When VAsO4 (Pnna, no. 52) is calculated with r2SCAN shifted to the HSE06 gap, the calculated onset above band gap is 0.38 eV, the onset of direct absorption at 10 per μm is 3.07 eV, the direct absorption at 589 nm is 0.00 per μm and the efficiency of an ideal solar cell 0.5 μm thick by direct absorption is 4.8 %.

When BiLaNa2Se4 (P2/m, no. 10) is calculated with r2SCAN shifted to the HSE06 gap with spin–orbit coupling, the calculated onset above band gap is 0.34 eV, the onset of direct absorption at 10 per μm is 2.35 eV, the direct absorption at 589 nm is 1.4 per μm and the efficiency of an ideal solar cell 0.5 μm thick by direct absorption is 17.3 %.

We ran r2SCAN+rVV10 shifted to the HSE06 gap on TlCuPaTe3 (Cmcm) and found that its calculated onset above band gap is 0.17 eV, its onset of direct absorption at 10 per μm is 2.98 eV, its direct absorption at 589 nm is 3.0 per μm and its efficiency of an ideal solar cell 0.5 μm thick by direct absorption is 19.1 %.

We ran r2SCAN+rVV10 shifted to the HSE06 gap on BiCdSrI (R-3m, no. 166) and found that its calculated onset above band gap is 0.57 eV, its onset of direct absorption at 10 per μm is 2.00 eV, its direct absorption at 589 nm is 10 per μm and its efficiency of an ideal solar cell 0.5 μm thick by direct absorption is 7.2 %.